DFT results

formula & system & functional & remark & initial-state chemical shift of the O 1s binding energy from its mean in the defect-free film [eV] & initial-state oxygen 1s core-electron binding energy minus that of the same atom without the defect [eV] \\
\hline
InGaZnO$_4$ (amorphous, low density, 4.75 g/cm³) & O atom (bonded to 1 In, 1 Ga and 1 Zn; 3.05 Å from the defect) at interstitial H (charge -1; as H on metal; nearest metals Zn at 1.6 Å, In at 2.5 Å, Zn at 2.7 Å, Zn at 3.0 Å and In at 3.1 Å) & r²SCAN & not checked against measurements; a learned potential made the glass; usually not the lowest form at this charge; includes a lasting rearrangement of the glass; without the cell's charged background, about 0.2 eV higher per unit of positive charge; with the core hole its sign may differ & -0.18 & -0.09 \\